First-principles data

## GdTbO2Br2 (P4mm, #99)
r2SCAN+rVV10 results
m_e* (DOS): 27 m₀
N_C (300 K): 3.5e+21 cm^-3
gap to the next-higher conduction band in the same spin channel: 0.00 eV
hole mass: 1.8 m₀
m_dh*: 2.0 m₀
300 K effective density of valence-band states N_V: 6.9e+19 cm^-3

## Sc3Pd4Zn (R-3m, #166)
DFT (r2SCAN) results
remark: metallic, and in good metals electrons carry most of the heat
bulk-to-shear modulus ratio: 5.31
longitudinal wave velocity: 4.51 km/s
transverse speed of sound: 1.75 km/s
average sound velocity: 1.98 km/s
Θ_D: 231 K
minimum phonon thermal conductivity: 0.68 W/mK